Calculations on NiAs-type BaO (space group P63/mmc) with DFT-HSE06 yield a calculated Eg^dir of 3.803 eV. In the lab, BaO (NaCl type, Fm-3m) shows a smallest direct gap of 3.98 eV (single crystal, 2 K, direct gap at X point).

With WC, we obtain for InCsS2 (space group R-3m) a calculated Eg^dir of 1.865 eV.

Calculations on C40 CrSi2 (space group P6222) (at 10 GPa) with LC-ωPBE yield a calculated Eg^dir of 6.201 eV. Measurements on CrSi2 (P6222) at ambient pressure find a smallest direct gap of 0.67 eV (optical absorption).

With DFT-r2SCAN, we obtain for CuAuS (space group Cmcm) (on the lattice of AgCuS) (remark: doubtful: the gap is so narrow that the bands may be crossed or inverted) a calculated Eg^dir of 0.546 eV.